Simulation summary

Crystal; System; Method; Remark; Result
amorphous Si3N4 (NH2: 4.3 nm⁻², NH: 4.3 nm⁻²); "surface N atom (bonded to 2 H and Si, and to Mo of the adsorbate; donating 2 H bonds to N; 0.7 Å below the adsorbate-free surface's top heavy atom) beside intact adsorbed Mo(NMe2)4, adsorption density 0.86 nm⁻²"; r2SCAN ΔSCF on r2SCAN+rVV10 geometries; "its lab check passed, but had no case like this; one small patch, and a learned potential made the glass; the surface is metastable, as it has a lower form; partly dissociated, with a bond stretched by over 18%; a bond of the surface opens"; "core-level N 1s binding energy (from the vacuum level of the adsorbate-free surface, calibrated to one measured line) 402.62 eV; core-level N 1s binding-energy shift (relative to the substrate's own line) 1.60 eV; initial-state part of the N 1s shift (relative to the substrate's own line) 1.28 eV; final-state (screening) part of the N 1s shift (relative to the substrate's own line) 0.32 eV"
amorphous SiO2 with 4.1 Si-CH3 groups/nm²; "N atom (in a molecule with no bond to the surface; bonded to 2 C and Zr; one of 4 alike) of intact adsorbed Zr(NEtMe)4, adsorption density 0.69 nm⁻²"; HSE06 ΔSCF on r2SCAN+rVV10 geometries; "its lab check passed, but had no case like this; one small patch, and a learned potential made the glass"; core-level N 1s binding energy (from the vacuum level of the adsorbate-free surface, calibrated to one measured line) 401.82 eV